{"formula": "LiGe3SbTe5", "sg": "Cm", "xc": "DFT-r2SCAN", "B0 [GPa]": 29}